Computed values

r²SCAN gives MnMg₂N₃ (space group Cmc2₁) a maximum spin moment within an atomic sphere of 1.62 μ_B and an E(best non-AM order) − E(best AM order) of -76 meV per magnetic atom.
r²SCAN predicts that ZrMnSi (space group Pnma) has a maximum spin moment within an atomic sphere of 3.23 μ_B and an E(best non-AM order) − E(best AM order) of -65 meV per magnetic atom.
r²SCAN+rVV10 gives Ta2VS6 (space group C2/m) a maximum spin moment within an atomic sphere of 1.76 μ_B.
r²SCAN+U predicts that MoTi₂Sr₃O₉ (space group C2/m) has a maximum spin moment within an atomic sphere of 1.00 μ_B.